Computed values

Crystal, Space group, Case, Theory, Result
Ti8Fe2ZnCd, "I4/mmm, tetragonal", +0.75% uniaxial strain along [001], r2SCAN meta-GGA, minimum optical phonon frequency ω_min at the Γ point (imaginary modes negative) 106.7 cm⁻¹
1T-PtTe2, -, -, vdW-DF2, minimum optical phonon frequency ω_min at the Γ point (imaginary modes negative) 92.60 cm⁻¹
Mo6RuNi, "Pm-3, cubic", -, DFT (PBEsol), minimum optical phonon frequency ω_min at the Γ point (imaginary modes negative) 77.54 cm⁻¹
SbI3Br2Cl6, "P-1, triclinic", -, r2SCAN+D3(BJ), minimum optical phonon frequency ω_min at the Γ point (imaginary modes negative) 34.47 cm⁻¹
TiPd2, "I4/mmm, tetragonal", -, vdW-DF2, minimum optical phonon frequency ω_min at the Γ point (imaginary modes negative) 114.4 cm⁻¹
YGaI4, "C2/m, monoclinic", -, r2SCAN+rVV10, minimum optical phonon frequency ω_min at the Γ point (imaginary modes negative) 35.91 cm⁻¹
RbPbIrH6, "P3m1, trigonal", -, r2SCAN meta-GGA, minimum optical phonon frequency ω_min at the Γ point (imaginary modes negative) 58.14 cm⁻¹; average electronic part of the relative permittivity 4.683; directionally averaged long-wavelength refractive index 2.164; linear birefringence (e-ray index minus o-ray index) -0.499
Mg6La4AgAu, "Fmm2, orthorhombic", -, DFT (PBEsol), minimum optical phonon frequency ω_min at the Γ point (imaginary modes negative) 26.78 cm⁻¹